Computed values

HSE06 ΔSCF on r²SCAN geometries run on amorphous In-Ga-Zn-O (In:Ga:Zn = 3:1:1), In atom (with a share of the trapped electrons; neighbours O at 2.14, 2.14 and 2.17 Å; nearest metal Ga at 2.65 Å; 1.52 Å from the defect) at an O vacancy (charge 0; the missing O was bonded to 1 In and 2 Ga; nearest metals In at 1.5 Å, Ga at 1.6 Å, Ga at 2.4 Å, Zn at 2.7 Å and In at 3.4 Å) (remark: not checked against measurements; a learned potential made the glass) finished: In 3d XPS binding energy shift vs. the mean over In atoms in the defect-free film = -0.05 eV
RPBE//rev-vdW-DF2 run on surface reaction Si3H8_ad → SiH3SiH2SiH2_ad + H_ad on Si-terminated WSi2(112) (tetragonal phase) in the presence of 14.5 coadsorbed F per nm², A = 1.24 nm² (remark: the layer has a lower arrangement that the search missed; the surface itself rearranges; counts from the reactant's rearranged layer; the top may be too high, as its layer is in a higher form than the reactant's; may include a further rebuilding of the surface) finished: ETS − E(gas-phase reactant) = 2.62 eV
r2SCAN run on amorphous In-Ga-Zn-O (In:Ga:Zn = 3:2:1), O atom (bonded to 3 In and 1 Ga; to 2 In and 1 Ga without the defect; 2.78 Å from the defect) at an O vacancy holding one H (charge -1; as H on metal; the missing O was bonded to 2 In, 1 Ga and 1 Zn; nearest metals Ga at 1.6 Å, In at 2.1 Å, In at 2.2 Å, Zn at 2.9 Å and Zn at 3.0 Å) (remark: not checked against measurements; a learned potential made the glass; it may ionize in a larger cell; metals trap two of the electrons, and in HSE06 such forms are almost never as stable as charge +1; without the cell's charged background, about 0.2 eV higher per unit of positive charge; with the core hole its sign may differ) finished: initial-state O 1s core-level shift (CLS) from the mean O binding energy in the defect-free film = -0.06 eV, initial-state chemical shift of the O 1s XPS binding energy from the same atom's defect-free value = -0.16 eV
harmonic transition-state theory on r²SCAN+rVV10//rev-vdW-DF2 run on reaction Mo(CH2CHCH2)Cp(CO)2* → Mo(CH2CHCH)Cp(CO)2* + H* on Mo(110) precovered with 11.4 O per nm², A = 1.75 nm² (remark: the same calculation in rev-vdW-DF2 missed its lab check on clean surfaces' barriers; the layer has a lower arrangement that the search missed; the layer rearranges into a higher form than its reference, and a lower one may exist; may be too fast, as any rise to the separated fragments isn't counted) finished: log10(reaction probability per collision from the gas) at 300 °C, site blocking by the layer ignored = 0.0
ωB97M-V//ωB97X-D3(BJ) run on the gas-phase ion-pair formation e⁻ + Sn(hmds)(OH) → Sn(OH)⁺ + hmds⁻ + e⁻, hmds: bis(trimethylsilyl)amido (remark: not checked against measurements) finished: Eth (thermochemical, 0 K) = 7.60 eV
rev-vdW-DF2 run on surface-hydroxylated α-Al2O3(0001) with bridge-bonded OH at an areal density of 15.3 nm⁻², band of the Al-O stretch of OH bonded to two Al and Mo (mixed with the Al-O stretch of O bonded to two Al and Mo; one mode per cell) at the reacting site after the step O-H* + O-MoF5* → (O)2MoF4* + HF (earlier: MoF6 binds at O-H and loses F as HF), simulation cell of 1.4 nm² (remark: not checked against measurements; the product may have lower forms; less sure, as it couples to atoms that were held) finished: infrared band strength per cell for out-of-plane polarisation = 14 km/mol
r²SCAN ΔSCF run on diamond cubic Si (Fd-3m, #227), gallium-nickel pair (Ga(Si)–Ni(i)), charge -1, atom: Ga with 4 Si at 2.39 Å and 1 Ni at 3.06 Å, part of the defect (remark: such values missed their lab check, which had only other elements; one k-point can split like atoms by about 0.3 eV) finished: Ga 2p core-level shift with respect to Ga_Si in the -1 charge state = 0.07 eV, initial-state Ga 2p binding-energy shift with respect to the Ga_Si defect with charge -1 = 0.08 eV, Ga 2p XPS shift due to final-state effects (referenced to gallium substituting for silicon in the -1 charge state) = -0.01 eV
LAK on r²SCAN geometries run on amorphous In-Ga oxide (In:Ga = 3:1), O atom (bonded to 3 In; 2.69 Å from the defect) at interstitial H (charge -1; as H on metal; nearest metals In at 1.7 Å, In at 2.0 Å, In at 3.0 Å, In at 3.3 Å and In at 3.4 Å) (remark: such values missed their lab check; a learned potential made the glass; usually not the lowest form at this charge) finished: ¹⁷O QCC (C_Q) = 4.47 MHz
ωB97M-V//r²SCAN+rVV10 run on α-cristobalite SiO2(101) with 4.9 single silanols per nm², reaction O-Ni(C5H5)* + N2H4 → O-Ni(NHNH2)* + CpH (co-reactant's ligand exchange; following O-H* + NiCp2 → O-Ni(C5H5)* + CpH; the grafted Ni is bonded to one O of the surface), 1.63 nm² cell (remark: r2SCAN+rVV10 missed its lab check on barriers) finished: activation barrier from the adsorbed state = 1.90 eV, ΔE‡ measured from the infinitely separated reactants = 0.68 eV, reverse reaction barrier relative to the adsorbed product state = 0.10 eV, Ea,overall incl. desorption (largest energy increase from any state to a later one) = 1.90 eV
RPBE//r²SCAN+rVV10 run on clean Ta(110), reaction SiH4 → SiH3* + H* (dissociative adsorption), surface supercell of 1.23 nm² (remark: not checked against measurements) finished: reaction energy relative to the separated reactants, product at the best site found = -2.26 eV
rev-vdW-DF2 run on SiH3CH3* → CH3* + SiH3* on TaSi2(10-12) with Si termination and a CH3O precoverage of 7.9 per nm², A = 1.53 nm² (remark: this method missed its lab check on clean surfaces' barriers; the layer has a lower arrangement that the search missed; the barrier may be too high, as the path starts above the reactants' lowest state; the surface itself rearranges; counts from the reactant's rearranged layer; the top may be too high, as its layer is in a higher form than the reactant's; the search may have missed a lower arrangement of the layer; may include a further rebuilding of the surface) finished: ETS − E(gas-phase reactant) = 3.39 eV
r2SCAN run on an SnS-type monolayer of SnSiSeTe (Si and Te above, Sn and Se below), in a form with no polar shift, on the polar form's lattice (remark: not checked against measurements; the gap closes away from the polar form, so it's sensitive to the k-mesh) finished: E_tot w.r.t. the polar form = 258.56 meV per 4-atom cell